Computed values

compound & symmetry & system & method & remark & result & observed \\
\hline
HfPdSi(001) surface & Pnma & thickness t = 3.8 Å & GGA-PBE & - & surface energy 2.1 J/m2 & - \\
NaSbSSe(11$\bar{2}$0) surface & R3m & thickness t = 4.1 Å & GGA-PBE & - & calculated smallest direct gap 2.049 eV & - \\
ordered Ge$_{0.8}$Si$_{0.2}$ & C2/m & neutral interstitial H, 30-atom supercell & GGA-PBE & - & calculated widest gap near the Fermi level 0.457 eV; calculated gap between filled and empty levels 0.000 eV & undoped Ge0.8Si0.2 (alloy, Fd-3m): band gap 0.86 eV (single crystal) \\
HfAu2 & I4/mmm & Nb substituting for Hf, 1 in 9 & GGA-PBEsol & - & substitution energy 1.6 eV & - \\
Ge$_2$SiP$_3$ & Cm & - & PBE+D3(BJ) & - & calculated smallest direct gap 0.365 eV & - \\
In5NAs4 & R3m & - & GGA-PBE & - & density of states within about 0.2 eV of the Fermi level 0.100 states/eV per atom & - \\
ordered In$_{0.5}$Ga$_{0.5}$Se & - & Zn dopant on an In site in a sheet, 1/9 substitution & LDA & doubtful: a missing or small moment may come from starting with too little spin, or none & net spin moment of the cell 0.000 μB; largest spin moment on one atom 0.000 μB & - \\
Sn3Ge2SiN8 & Pm & neutral Sn vacancy (site 1 of 3), 28-atom cell & PBE+D3(BJ) & - & net spin moment of the cell 4 μB; largest spin moment on one atom 0.606 μB & - \\